DFT results

crystal & symmetry & functional & average distance d$_{avg}$ from Sb to the 3 nearest atoms [Å] \\
\hline
Bi$_3$Sb$_5$O$_{14}$ & P1, #1 & r2SCAN & 2.023 \\
Sb$_2$OS$_2$ & C2/m, #12 & r2SCAN & 2.366 \\